Simulation summary

Calculations on P1 S1 Tb2 (R-3m) with DFT-r2SCAN yield a modulus of elasticity in shear of 63 GPa and an elastic modulus of 155 GPa.